{"formula": "tetragonal Ru4Pt2NiAl7", "sg": "P4mm", "case": "uniaxial strain ε = -1.2% along [110]", "xc": "MACE-MPA-0 (machine-learned potential)", "elastic strain energy [meV atom⁻¹]": 1.583, "uniaxial stress (tension positive) [GPa]": -3.107}